First-principles data

Task: estimate the r2SCAN result for the (100) surface plane of FePt2Zn [P4/mmm] (outermost layer half a layer of FeZn, subsurface 2 Pt).
Answer: tensile surface stress averaged over directions 1.6 N/m

Task: estimate the r2SCAN result for the (001) surface plane of GdTa3O9 [C2/m] (outermost layer Gd, subsurface 2 O).
Answer: tensile surface stress averaged over directions 2.5 N/m

Task: estimate the r2SCAN result for the (11-20) surface plane of Sc3Rh4Cu [R-3m] (outermost layer Sc3Rh4Cu, subsurface Sc3Rh4Cu).
Answer: tensile surface stress averaged over directions 2.1 N/m

Q: What does r2SCAN give for the (101) surface plane of FePt4 [I4/m] (outermost layer half a layer of Fe, subsurface Pt)?
A: The tensile surface stress averaged over directions is 1.6 N/m.

Task: estimate the r2SCAN result for the (001) surface of LaRhSn2 [Cmcm] (ending in half a plane of LaSn2 over Sn).
Answer: tensile surface stress averaged over directions 1.4 N/m

Q: What does r2SCAN give for the (0001) surface of V3C2 [R-3c] (ending in C over 3 V)?
A: The tensile surface stress averaged over directions is -0.6 N/m.

Task: estimate the r2SCAN result for the (10-11) surface plane of IrAl3 [P63/mmc] (outermost layer Al, subsurface 2 Al).
Answer: tensile surface stress averaged over directions 1.6 N/m

Q: What does r2SCAN give for the (010) surface plane of LaPd4Sb [Cmmm] (outermost layer half a layer of LaSb, subsurface Pd)?
A: The tensile surface stress averaged over directions is 1.4 N/m.

Q: What does r2SCAN give for the (001) surface plane of BaPd2P2 [P4/mmm] (outermost layer half a layer of Ba, subsurface P)?
A: The tensile surface stress averaged over directions is 0.1 N/m.

Q: What does r2SCAN give for the (0001) surface plane of CaAl2Ge2 [P-3m1] (outermost layer half a layer of Ca, subsurface Ge)?
A: The tensile surface stress averaged over directions is -0.4 N/m.

Q: What does r2SCAN give for the (0001) surface plane of C14 MgZn2 (outermost layer half a layer of Zn, subsurface Mg)?
A: The tensile surface stress averaged over directions is 1.4 N/m.

Task: estimate the r²SCAN+rVV10 result for the (11-20) surface plane of Cu3TaTe3Se [R3m] (outermost layer Te, subsurface half a layer of Cu and CuTaTeSe).
Answer: tensile surface stress averaged over directions 0.1 N/m

Task: estimate the r2SCAN result for the (100) surface plane of Mg4Ag2In5 [P2/m] (outermost layer half a layer of In, subsurface In and Mg).
Answer: tensile surface stress averaged over directions 1.3 N/m

Task: estimate the r²SCAN+rVV10 result for the (010) surface plane of Cu2HgSiTe3S [Cm] (outermost layer CuTe, subsurface HgSiTeS).
Answer: tensile surface stress averaged over directions 0.1 N/m

Q: What does r2SCAN give for the (111) surface of ScPd2Ga [Fm-3m] (ending in half a plane of Ga over Pd)?
A: The tensile surface stress averaged over directions is 0.0 N/m.

Task: estimate the r2SCAN result for the (111) surface plane of beta-zinc molybdenum oxide (outermost layer O, subsurface O).
Answer: tensile surface stress averaged over directions 1.2 N/m